formula; space group; system; functional; result
Al2In4N4SbP; Cm, no. 8; -; GGA-PBEsol; compression modulus 105 GPa
L12 VPd3; -; -; HSE; largest local spin magnetic moment μ_spin 2.213 μ_B
Sc3CoIn2(110) slab; P4/mmm, no. 123; 4.5 Å thick film; GGA-PBEsol; E_vac − E_F 3.64 eV
In5N2P3; Cm, no. 8; -; r²SCAN; "unit-cell edge length a 13.07 Å; cell length b 3.913 Å; length of lattice vector c 9.583 Å; theoretical density 5.463 g/cm^3; average nearest-neighbour interatomic distance 2.289 Å; angle β between the conventional lattice vectors a and c 120.5 degrees"